Zr₂Pd₉In (No. 123)
functional: r²SCAN
shear modulus: 77.9 GPa
Young's modulus: 204 GPa
Poisson's ratio (μ): 0.31
theoretical density: 10.9 g/cm^3
hydrostatic bulk modulus: 175 GPa
universal anisotropy factor AU: 0.27

Mg(ClO₃)₂·2H₂O (No. 14)
functional: r2SCAN+rVV10
average Bader charge of Mg: 1.78 e
average Bader charge of H: 0.64 e
average Bader charge of Cl: 2.21 e
average Bader charge of O: -1.09 e

Pd₅Ag₂Au₅ (No. 12)
functional: r²SCAN
unscreened plasma energy of the conduction electrons: 5.75 eV
lowest bare plasma energy over all polarisations: 5.35 eV
plasmonic quality factor −ε1/ε2 at 633 nm: 0.42
solar absorptivity of the opaque material: 36 %
luminous transmittance of a 10 nm thick film: 29 %
width of the hyperbolic frequency range: 0.00 eV

NiPd₂B (No. 51)
functional: r²SCAN
unscreened plasma energy of the conduction electrons: 4.23 eV
lowest bare plasma energy over all polarisations: 3.55 eV
lowest plasmon frequency: 20.44 eV
plasmonic quality factor −ε1/ε2 at 633 nm: 0.33
solar absorptivity of the opaque material: 35 %
luminous transmittance of a 10 nm thick film: 23 %

β-Mn2V2O7 (C2/m)
functional: r2SCAN+U shifted to the HSE06 gap
calculated energy difference ΔE (absorption onset minus band gap): 0.07 eV
photon energy at which the direct absorption coefficient reaches 10 μm⁻¹: 2.32 eV
direct optical absorption coefficient α at λ = 589 nm: 0.00 per μm
η_max of an ideal 0.5 μm thick solar cell (direct transitions only): 17.2 %

HfZrGe₂Sb₂ (No. 99)
functional: r²SCAN
remark: metallic, and in good metals electrons carry most of the heat
κe (Wiedemann–Franz, 300 K): 33 W/(m K)
K/μ: 1.34
longitudinal sound velocity: 4.95 km s⁻¹
transverse sound velocity: 3.03 km s⁻¹
Debye velocity: 3.34 km s⁻¹
Debye characteristic temperature: 361 K
glass limit of κ_lat: 0.81 W/(m K)

Hf₃C₂ (No. 70)
functional: r²SCAN
imaginary part of the dielectric constant due to interband transitions at 3 eV: 9.6
imaginary part of the dielectric constant due to interband transitions at 5 eV: 6.9

Ni12AlAs3 (P4/mmm)
functional: r²SCAN
reflectivity at 450 nm: 55 %
reflectivity at 550 nm: 66 %
reflectivity at 633 nm: 70 %
reflectivity at 650 nm: 71 %